First-principles data

| crystal | space group | method | B0 [GPa] |
|---|---|---|---|
| ScNbCoRu | P4mm | r²SCAN | 158 |
| ScPt2Si3 | C2/m | r²SCAN | 165 |
| Y2GeO5 | C2/c | r²SCAN | 84 |
| Nb5Ge3 | I4/mcm | r²SCAN | 194 |